Simulation summary

CaHScSi in P3m1, trigonal (on the lattice of CaAlSiH) was studied in PBEsol (remark: doubtful: the gap is so narrow that the bands may be crossed or inverted), where its theoretical band gap equals 0.1 eV.
Within GW (G0W0@PBEsol), zinc-blende BP in F-43m, cubic (+2.4% uniaxial strain along [111]) is found to have a theoretical band gap of 1.8 eV. Measurements on unstrained BP (F-43m) find a band gap of 2.02 eV.